{"compound": "Σ11 (77-1)/(-5-57)[1-10] asymmetric tilt grain boundary in rock-salt TiN", "method": "PBEsol + Landauer transport", "remark": "the same calculation in r2SCAN missed its lab check on pure metals' clean boundaries", "specific resistance [fΩ m²]": 1.23, "mean electron reflection probability (incident from the (77-1) grain) [%]": 60.6, "mean electron reflection probability (incident from the (-5-57) grain) [%]": 62.0, "Landauer conductance per area [×10¹⁵ S/m²]": 0.4977}
{"compound": "Σ35 (513)[11-2] symmetric tilt grain boundary in bcc W", "method": "PBEsol + spin-orbit coupling + Landauer transport", "remark": "the same calculation in r2SCAN missed its lab check", "specific resistance [fΩ m²]": 1.52, "mean electron reflection probability [%]": 54.3, "Landauer conductance per area [×10¹⁵ S/m²]": 0.3571}